Computed values

According to PET-OMat-S (machine-learned potential), MgCN2 (R-3m) (+0.75% shear strain between [11-20] and [1-100]) has a strain energy per atom of 0.091 meV per atom and a shear stress σ_s of 0.357 GPa. According to rigid-ion Morse (force field), rutile germanium dioxide (P42/mnm, No. 136) (applied [001]–[100] shear of +5.4%) has a strain energy per atom of 14.46 meV per atom and a shear stress σ_s of 9.103 GPa.